Simulation summary

Q: What does LAK on r²SCAN geometries give for an O atom (neighbours Ga at 1.82 Å (which has 4 O), Zn at 1.94 Å (4 O), Zn at 2.00 Å (4 O), Zn at 2.27 Å (4 O); 2.47 Å from the defect) at interstitial H (charge 0; as H on metal; nearest metals Zn at 1.8 Å, Zn at 1.8 Å, Zn at 2.5 Å, Zn at 2.6 Å and Ga at 2.8 Å) in low-density a-InGaZnO4 (ρ = 5.53 g/cm³) (remark: a learned potential made the glass; the structure isn't a minimum in HSE06; this form is never the stable one in HSE06)?
A: The local s spin magnetization inside the PAW sphere is 0.004 electrons and the spin-up minus spin-down p occupancy of the atom's PAW sphere is 0.102 electrons.